Computed values

pristine W(110), surface W atom (bonded to 10 W, and to 2 C and Co of the adsorbate; 0.1 Å below the adsorbate-free surface's top heavy atom) beside intact adsorbed CoCp(CO)2, θ = 0.88 nm⁻² by r2SCAN+rVV10 (remark: at best metastable, as a reacted form is lower) -> shortest bond length W-W 2.65 Å, longest bond length W-W 3.21 Å, bond length W-C (to the adsorbate) 2.10 Å, bond length W-Co (to the adsorbate) 2.60 Å